DFT results

Si, Sn migration by the interstitial mechanism, diamond-cubic, charge 0 by CCSD(T) embedded in RPA+ (remark: In r2SCAN a form with the displaced host atom further from the guest, or the host further rearranged, lies up to 0.1 eV below the lowest compact form) → activation energy for 3D migration 0.60 eV
aluminum arsenide AlAs, diffusion of interstitial germanium, charge state +2 by r2SCAN meta-GGA → migration barrier for 3D diffusion 1.60 eV
ZnSe (F-43m), Ni migration by the interstitial mechanism, zinc-blende, charge 0 by r2SCAN meta-GGA → migration barrier for 3D diffusion 0.49 eV
gallium antimonide GaSb, diffusion of interstitial platinum, charge state 0 by r2SCAN meta-GGA → activation energy for 3D migration 0.54 eV
LiBr·H₂O (Cmcm, no. 63), hydrogen vacancy hopping, ion charge: 1, path: the easiest by r²SCAN on a learned potential's paths → E_mig 0.27 eV
Mo, molybdenum vacancy hopping, path: the easiest by r²SCAN on a learned potential's paths → E_mig 1.38 eV
zincblende BAs, diffusion of interstitial cobalt, charge state 0, unpaired electrons: 1 by r2SCAN meta-GGA → migration barrier for 3D diffusion 1.44 eV
indium phosphide InP, diffusion of interstitial beryllium, charge state +2 by HSE06 hybrid DFT → activation energy for 3D migration 1.08 eV
θ-Al₂O₃, diffusion of interstitial iron, charge state +1, unpaired electrons: 3 by HSE06 hybrid DFT → migration energy along [0 1 0] 0.24 eV
Ga2O3, Ga migration by the vacancy mechanism, β-phase, charge -3 by CCSD(T) embedded in RPA+ (remark: In 90 sites r2SCAN's value is 1.57 eV, so it may not be converged with the cell's size; r2SCAN's value in the smaller cell, where this and the later corrections are taken, differs from the larger cell's by 0.43 eV; not checked against measurements) → hopping barrier ΔEm for the shortest site-to-site jump (3.04 Å) 1.18 eV
fluorite-type CaF₂, diffusion of interstitial antimony, charge state +3 by HSE06 hybrid DFT (remark: 4 of the search's elastic bands or relaxations gave no result, which could hide a lower path; r2SCAN's barrier changed by -0.60 eV from the smaller supercell to the larger, so it may not be converged in the cell's size) → migration barrier for 3D diffusion 1.96 eV
orthorhombic YF₃, fluorine vacancy hopping, charge state +1 by RPA+ on r²SCAN's orbitals (remark: not checked against measurements) → activation barrier for one jump of 2.58 Å (third-shortest jump length) 0.32 eV
α-quartz GeO₂, diffusion of interstitial lithium, charge state +1 by r2SCAN meta-GGA (remark: this method missed its lab check) → migration energy along the [0 0 1] direction 0.18 eV
HfO2 (Pca21), Si migration by the vacancy mechanism, polar orthorhombic, on Hf's site, paired with a vacancy of Hf, charge -4 by HSE06 hybrid DFT → migration energy along [1 0 0] 3.55 eV, highest transition-state energy among solute hops 2.71 eV
In2O3, Ge migration by the vacancy mechanism, bixbyite, on In's site, paired with a vacancy of In, charge -2 by RPA+ on HSE06's orbitals (remark: this method missed its lab check) → activation energy for 3D migration 2.18 eV
WSe2 (P63/mmc), C migration by the interstitial mechanism, bulk 2H, charge 0 by r2SCAN meta-GGA → migration energy for two-dimensional diffusion in the (0 0 1) plane 1.81 eV, upper bound to the energy barrier for migration in three dimensions 3.58 eV